[OFR2] La4CoCl5 in C2/m, (100) surface, 16.0 Å film: computed band gap = 0.3 eV
[N12] Ir3Se2Te4 in C2/m, (110) facet, t_film = 7.7 Å: density of states within about 0.2 eV of the Fermi energy = 0.568 states/eV per atom
[r2SCAN] Ca2PtPd3Al4 in P-4m2, neutral vacant platinum site, 40-atom host supercell: average outward breathing displacement of the defect's nearest neighbours = -0.253 Å, maximum host-atom displacement = 0.284 Å
[r2SCAN] SrMg3La2 in P4/mmm, (110) facet, t_film = 11.3 Å (remark: doubtful): density of states within about 0.2 eV of the Fermi energy = 1.026 states/eV per atom
[r2SCAN] SrRh2Ga2 in Cmme, Al substituting for Ga (4-fold site), 1 in 12: a = 6.160 Å, lattice parameter b = 6.164 Å, unit-cell edge length c = 10.00 Å, mean distance between the dopant and its 4 nearest neighbours = 2.487 Å, relative variation of the volume per atom = -0.018 %
[HISS+SOC] RbK2SnSb3 in Cm, (010) facet, t_film = 6.5 Å: E_vac − E_VBM = 3.3 eV
[HSE06] Fr2RbNbTe4 in I-42m: a = 9.447 Å, unit-cell edge length c = 8.905 Å, ρ = 4.743 g/cm^3, avg. NN distance r_NN = 3.054 Å, minimum atomic pair distance r_min = 2.616 Å
[LDA] InGaAl2P4 in P222_1, substitutional selenium impurity at the phosphorus site (next to 4 Al), sublattice concentration 1/16 (remark: doubtful: it includes the strain energy of another functional's geometry): ΔE_sub = 0.5 eV
[PBEsol] Sr4Ir2NiPtGa8 in Cm: V/N = 21 Å³/atom
[r2SCAN] Sc3NbPd12 in P4/mmm, neutral scandium antisite on the palladium site (site 1 of 5), 32-atom host supercell: density of states within about 0.4 eV of the Fermi energy = 0.368 states/eV per atom
[r2SCAN+SOC] HfTi2Ga2 in P4/mbm (remark: doubtful: it includes the strain energy of another functional's geometry): enthalpy of formation = -0.5 eV/atom
[r2SCAN+D3(BJ)] AgPbI3 in Cmc2_1, isolated sheet, thickness of 2 layers: conduction band minimum below the vacuum level = 3.7 eV
[r2SCAN] VPt in P4/mmm, (110) surface, 5.7 Å film: computed band gap = 0.0 eV
[SevenNet-l3i5 (machine-learned potential)] Mg2PdGa3 in P6_3/mmc, substitutional cadmium impurity at the gallium site, sublattice concentration 1/18: ΔE_sub = 0.3 eV
[r2SCAN] In2Ga2PSb3 in Amm2, neutral Sb-on-P antisite, 32-atom cell, from the pure elements: formation enthalpy = 0.0 eV
[HSE06] Zn7Al in I4/mmm, (100) facet, t_film = 5.8 Å: work function φ = 4.3 eV
[HSE06] Ti2InN in R-3m, (11-20) facet, t_film = 9.2 Å: work function φ = 3.6 eV
[HSE06+D3] NbBr2I2 in Immm, substitutional sulfur impurity at the iodine site (site 1 of 2), sublattice concentration 1/16: a = 7.577 Å, lattice parameter b = 8.666 Å, unit-cell edge length c = 10.22 Å, mean distance between the dopant and its 2 nearest neighbours = 2.330 Å, relative variation of the volume per atom = -0.450 %
[TASK] Y3PO3 in P-1, neutral vacant phosphorus site, 28-atom host supercell: total spin magnetic moment of the cell = 1 Bohr magnetons, maximum atom-resolved spin moment = 0.185 Bohr magnetons
[HSE12s] Na2Cu2ZrS4 in C2/m, (010) facet, t_film = 3.7 Å: computed band gap = 3.3 eV
[PBEsol] Fr2MoOCl5 in I4mm, (100) facet, t_film = 14.5 Å: magnetic moment per atom = 0.1 μB per atom
[LDA] Ni6Sn7Bi in Pm, substitutional gallium impurity at the tin site (site 5 of 7), sublattice concentration 1/14: density of states within about 0.4 eV of the Fermi energy = 0.475 states/eV per atom
[optB88-vdW] TaVMoC2 in R3m, (11-20) facet, t_film = 9.1 Å (remark: doubtful: it includes the strain energy of another functional's geometry): surface formation energy = 3.3 J/m²
[HSE06] Sr3InO in Pm-3m, substitutional cadmium impurity at the indium site, sublattice concentration 1/8: density of states within about 0.4 eV of the Fermi energy = 0.529 states/eV per atom
[r2SCAN] YTaN2 in R-3m, substitutional oxygen impurity at the nitrogen site, sublattice concentration 1/14: density of states within about 0.4 eV of the Fermi energy = 0.326 states/eV per atom
[HSE06] Ta2VSi2 in P4/mbm: density of states within about 0.2 eV of the Fermi energy = 0.393 states/eV per atom
[PBEsol] Hf2Cr3Mn in R-3m: density of states within about 0.4 eV of the Fermi energy = 0.837 states/eV per atom
[r2SCAN] Sc2Mo2C3 in C2/m: enthalpy of formation = -0.6 eV/atom
[PBEsol] SrAg4 in I4/mmm: density of states within about 0.4 eV of the Fermi energy = 0.360 states/eV per atom
[r2SCAN] CuCoNiS4 in Imma, neutral copper antisite on the nickel site, 28-atom host supercell: density of states within about 0.4 eV of the Fermi energy = 0.422 states/eV per atom
[r2SCAN+rVV10+SOC] Au7Ag5 in C2/m, In substituting for Ag (next to 5 Ag and 7 Au), 1 in 15 (remark: doubtful: it includes the strain energy of another functional's geometry): ΔE_sub = -0.4 eV
[r2SCAN] LaY4Al2 in R-3m, (10-11) surface, 13.5 Å film: density of states within about 0.2 eV of the Fermi energy = 1.281 states/eV per atom